Calculated properties

formula & symmetry & case & method & remark & result \\
\hline
e + RuBr$_{2}$(CO)$_{2}$ → CO + RuBr$_{2}$(CO)+ + 2e (dissociative ionization, gas phase) & - & - & ωB97M-V//ωB97X-D3(BJ) & not checked against measurements; a ground state's spin is unsure & thermochemical threshold energy at 0 K 10.54 eV \\
O-covered Mo(110) (0.50 ML, threefold sites, 2×1) & - & surface O atom (bonded to 3 Mo, and to Hf of the adsorbate; 0.1 Å above the adsorbate-free surface's top heavy atom; one of 2 alike) beside reacted Hf(NMe2)4 (split into C6H18HfN3 (on Mo and O) and C2H6N (on Mo)), adsorbed at an areal density of 0.89/nm² & r2SCAN+rVV10 & other products may be lower & shortest bond length O-Mo 2.06 Å; longest bond length O-Mo 2.18 Å; bond length O-Hf (to the adsorbate) 2.19 Å \\
AsHCl$_{2}$ → AsHCl + Cl (gas phase) & - & - & ωB97M-V//ωB97X-D3(BJ) & not checked against measurements & bond dissociation energy at 0 K 3.16 eV \\
amorphous HfO$_{2}$ surface with an OH density of 6.7 nm⁻² & - & reaction [C2H5O]* + HfI4 → I* + [C2H5O]HfI3 at a full inhibitor layer of ethanol (bound by EtOH + OH* → C2H5O* + H2O; 5.9 per nm²), 1.19 nm² supercell, gas pressure 10 Pa & transition-state theory on optB88-vdW//r2SCAN+rVV10 & not checked against measurements; from a constrained structure, not a true saddle; one patch of a glass that a learned potential made; the products lie above the transition state; with estimated vibrations & Arrhenius activation energy of the reaction from the adsorbed state (250 °C) 0.62 eV; log10 of the rate constant of the reaction from the adsorbed state in s⁻¹ (250 °C) 6.0; log10 of the reaction probability per collision (250 °C) -4.1 \\
ZrCp(NMe2)3 adsorbed on bare Pt(111) & - & undissociated, 0.94 molecules/nm² & vdW-DF2 & - & shortest bond from adsorbate N to surface Pt 2.21 Å \\
one Cu atom on a free-standing trigonal-prismatic (1H) MoTe$_{2}$ monolayer lacking one Te atom in the upper face and the Te atom directly beneath it & - & - & HSE06+rVV10 on r2SCAN+rVV10 geometries & the same calculation in r2SCAN+rVV10 missed its lab check & binding energy (at its deepest site, against the free atom, positive if bound) 2.99 eV; energy relative to the free atom (at the transition state for passing through) -2.13 eV; energy relative to an adatom on the pristine sheet (at its deepest site) -1.49 eV; energy relative to an adatom on the pristine sheet (at the transition state for passing through) -0.64 eV \\
w-Al$_{0.75}$Sc$_{0.25}$N with 6.25% Zr and 2.08% compensating vacancies on the cation sublattice & - & (0001) thin film under -3% biaxial strain, one quasirandom Al$_{32}$Sc$_{12}$Zr$_{3}$N$_{48}$ supercell & DFT (PBEsol) & not checked against measurements & lattice constant a 3.185 Å; lattice constant c 5.090 Å \\
ZnInGaO4 & R3m & Ag on Zn's site & HSE06 hybrid DFT & - & emission width at 300 K (electron capture at charge +1) 0.65 eV \\
the reaction Ta((CH3)3CN)(N(CH3)2)3* → Ta(CH3C(CH2)(CH3)N)(N(CH3)2)3* + H* on Si-terminated TaSi2(10-12) & - & - & optB88-vdW//rev-vdW-DF2 & this method puts whole depositions too far uphill & reaction energy (each species adsorbed separately) -0.23 eV \\
polar orthorhombic (Pca2_1) ZrO$_{2}$, Mo on 12.5% of cation sites, compensating cation vacancies on 6.25% of cation sites & - & stress-free, single Zr$_{26}$Mo$_{4}$O$_{64}$ special quasirandom structure, collective polarization reversal through the Pbcm intermediate with oxygen crossing the cation planes & HSE06 on r2SCAN+rVV10 geometries & - & calculated band gap (at the transition state) 2.86 eV \\
SiClCH3 adsorbate on Ni(111) & - & - & optB88-vdW//rev-vdW-DF2 & the same calculation in rev-vdW-DF2 missed its lab check & formation energy (against CH4(g), SiH4(g), HCl(g) and H2(g)) -2.05 eV \\
MoPt & Pmma & averaged over orientations, single crystal with fully diffuse surfaces & r2SCAN + a Boltzmann size-effect model & not checked against measurements; its bulk resistivity comes from a calculation that missed its lab check & thin-film resistivity at 295 K (5 nm thick) 34.2 μΩ cm; thin-film resistivity at 295 K (10 nm thick) 27.4 μΩ cm; thin-film resistivity at 295 K (20 nm thick) 23.9 μΩ cm; thin-film resistivity at 295 K (50 nm thick) 22.0 μΩ cm \\
beta-trisilicon tetranitride & - & aluminum–oxygen complex (Al$_\text{Si}$–O$_\text{i}$), charge 0, spin 1/2, about C1 symmetry, nucleus: Si with 4 N at 1.73 to 1.74 Å, 3.29 Å from the atom with the most spin & HSE06 hybrid DFT & the isotropic part lacks core polarization & isotropic ²⁹Si hyperfine coupling a 15.0 MHz; axial ²⁹Si hyperfine coupling b (A∥ = a + 2b) -0.52 MHz \\
amorphous Al2O3 with 7.2 OH per nm² & - & C atom (in C12H33HfN4; bonded to 2 H, N and C; C-N 1.46 Å, C-C 1.53 Å; one of 3 alike) of reacted Hf(NEtMe)4 (turned into C12H33HfN4 (with H from the slab, on O)), coverage 0.45 per nm² & r2SCAN on r2SCAN+rVV10 geometries & one small patch, and a learned potential made the glass; the surface is metastable, as it has a lower form; other products may be lower & Bader charge of C (ground state) 0.42 e; Bader charge of C (with the core hole, counting its charge) -0.74 e; adsorbate's gain of Bader electrons with the core hole (which overstates the charge transfer) 0.07; range of the initial-state C 1s shifts over the like atoms (highest less lowest) 0.10 eV \\
AsH3 adsorbed on bare Ir(111) & - & coverage 0.98 per nm², intact & vdW-DF2 & at best metastable, as a reacted form is lower in r2SCAN+rVV10 & shortest bond from adsorbate As to surface Ir 2.47 Å \\
Zr(NEt2)4 adsorbed on α-cristobalite SiO2(101) with 4.9 single silanols per nm² & - & coverage 0.61 per nm², reacted: ZrC16H42N4 (with H2 from the surface, on O) & HSE06-D3//r2SCAN+rVV10 & the same calculation in r2SCAN+rVV10 missed its lab check; other products may be lower & reactive adsorption energy from the gas (negative if exothermic) -2.48 eV \\
adsorption system of InCl$_{3}$ on hydroxylated In$_{2}$O$_{3}$(111) (bixbyite), 3.4 bridging OH nm^-2 & - & undissociated, 0.56 molecules/nm² & r2SCAN+rVV10 & - & net Bader charge on the adsorbate -0.14 e; vacuum level shift on adsorption 1.19 eV \\
electron-attachment-induced fragmentation of vapor-phase ReCl$_{4}$ into ReCl$_{3}$⁻ and neutral Cl & - & - & CCSD(T)//ωB97X-D3(BJ) & not checked against measurements; a ground state's spin is unsure & thermochemical threshold energy at 0 K 0.59 eV \\
gas-phase reaction [Zn(vinyl)Cl]2 → 2 Zn(vinyl)Cl & - & - & ωB97M-V//PBE0-D3(BJ) & not checked against measurements & dissociation enthalpy at 298 K 74.3 kJ/mol; Gibbs energy of reaction at 298 K and 1 bar 25 kJ/mol; Gibbs energy of reaction at 500 K and 1 bar -11 kJ/mol; Gibbs energy of reaction at 700 K and 1 bar -47 kJ/mol \\
one platinum atom on free-standing graphene with a single carbon vacancy whose 3 rim atoms are replaced by nitrogen & - & at the energy maximum along the penetration reaction coordinate & r2SCAN+rVV10 & - & distance from the sheet's mid-plane 0.02 Å; Bader charge of Pt 0.76 e; shortest Pt-N distance 1.88 Å; shortest Pt-C distance 2.28 Å; deformation energy of the sheet 3.21 eV \\
an intermediate of the gas-phase ligand exchange RhF6 + Al(CH3)3 → Rh(CH3)F5 + Al(CH3)2F & - & quartet, whose only reacting bonds are the old Rh-F and the new Al-F & r2SCAN-D4//ωB97X-D3(BJ) & not checked against measurements & enthalpy at 298 K relative to the separated reactants -312.5 kJ/mol \\
amorphous oxide with a metal composition of In:Ga:Zn = 1:1:2 & - & Zn atom (neighbours O at 1.90, 2.03 and 2.03 Å; H at 1.68 Å; nearest metal In at 2.84 Å; 1.68 Å from the defect) at interstitial H (charge -1; as H on metal; nearest metals Zn at 1.7 Å, In at 2.0 Å, Zn at 2.5 Å, Ga at 3.1 Å and Zn at 3.1 Å) & r2SCAN meta-GGA & such values missed their lab check; a learned potential made the glass; usually not the lowest form at this charge & quadrupole coupling C_Q of ⁶⁷Zn -19.7 MHz; field-gradient asymmetry η 0.27 \\
a-Si:H (10% H, H$_{12}$Si$_{108}$ cell) & - & reaction Si-Si + NH3 → Si-NH2 + H-Si of one molecule with one Si-Si bond, at one 2.48 Å bond picked for a low transition state, with the attacked Si bonded to 1 H and 3 Si, and the leaving Si to 4 Si at angles of 101°, 118° and 126° to the bond, with the molecule beside it, before it reacts & r2SCAN+rVV10 & a learned potential made the glass; other bonds change too & Bader charge of the attacked Si 0.62 e; Bader charge of the leaving Si -0.05 e; Bader charge of the molecule's N -1.41 e; Bader charge of the transferred H 0.47 e \\
lead zirconate titanate 50/50 (Pb$_{2}$ZrTiO$_{6}$) & R3m & antimony-on-zirconium substitution (SbZr), using elemental reference phases for the atomic chemical potentials & r2SCAN with HSE06 band edges & not checked against measurements & formation energy with Fermi level in mid gap 6.35 eV; most stable charge with Fermi level in mid gap 1 e \\
the gas-phase reaction ReCp(CO)2(CNMe) → ReCp(CO)2 + CNMe & - & CNMe: methyl isocyanide & ωB97M-V//PBE0-D3(BJ) in PySCF & not checked against measurements & bond dissociation enthalpy at 298 K 266.1 kJ/mol \\
tetragonal (P42/nmc) ZrO2 with Ce on 6.25% of the cation sites & - & clamped to the polar phase's (111) plane at +2% biaxial strain, in its own lowest orientation, one quasi-random Zr30Ce2O64 cell & r2SCAN+rVV10 & this method missed its lab check; linear only in small fields & mean static permittivity (at fixed strain) 63.7; static permittivity normal to the film (at fixed strain, with its fourfold axis at about 55° to the film's normal) 32.9; lowest principal static permittivity (at fixed strain) 19.5; middle principal static permittivity (at fixed strain) 45.2; highest principal static permittivity (at fixed strain) 126.4 \\
dissociative electron ionisation of an isolated SiHF$_{2}$ molecule giving neutral SiHF, F⁺ and 2 outgoing electrons & - & - & B2GP-PLYP-D3(BJ)//ωB97X-D3(BJ) & not checked against measurements & thermochemical threshold energy at 0 K 22.61 eV \\
the gas-phase abstraction AlH(CH3)2 + CH3 → Al(CH3)2 + CH4 & - & - & transition-state theory with Eckart tunneling on r2SCAN-D4//ωB97X-D3(BJ) & - & log10 of the rate constant in cm³ molecule⁻¹ s⁻¹ (100 °C, high-pressure limit) -12.8; log10 of the rate constant in cm³ molecule⁻¹ s⁻¹ (200 °C, high-pressure limit) -12.9; log10 of the rate constant in cm³ molecule⁻¹ s⁻¹ (300 °C, high-pressure limit) -12.9; log10 of the rate constant in cm³ molecule⁻¹ s⁻¹ (400 °C, high-pressure limit) -12.8 \\
Ru & P63/mmc & Ni on Ru's site at the coherent twin boundary on (10-11) & PBEsol on r2SCAN geometries & not checked against measurements & segregation energy (on the tighter site in the fault plane, negative if bound) -0.435 eV \\
a 6-atom Sb cluster on bare cubic TaN(100), distorted & - & lowest form found, unreacted with the surface & RPBE & the same calculation in r2SCAN+rVV10 missed its lab check; a larger cell may hold a lower, longer shape; a cluster reacted with the surface in this method; a soft, vacancy-free slab, unlike the real crystal & energy to detach one atom as an isolated adatom 0.89 eV \\
gaseous SiH3(CF3) & - & name: (trifluoromethyl)silane & ωB97M-V//ωB97X-D3(BJ) & - & F 2p share of the orbital emptied by vertical ionization 43 %; Si 3p share of the orbital emptied by vertical ionization 21 %; C 2p share of the orbital emptied by vertical ionization 15 %; H 1s share of the orbital emptied by vertical ionization 9 %; C 2s share of the orbital emptied by vertical ionization 7 %; share of the orbital emptied by vertical ionization that lies outside the free atoms' occupied shells 5 % \\
h-boron nitride & P6$_{3}$/mmc & arsenic-on-nitrogen substitution (AsN), under the most favourable growth conditions for the dopant, Δμ_As = 0 eV and Δμ_N = -2.56 eV relative to the elemental phases & r2SCAN+rVV10 with HSE06 band edges & not converged with the cell's size; not checked against measurements & formation energy with Fermi level at valence band top (charge 0) 4.21 eV; formation energy with Fermi level at valence band top (charge -1) 9.15 eV; formation energy with Fermi level at valence band top (charge -2) 14.69 eV; formation energy with Fermi level in mid gap 4.21 eV \\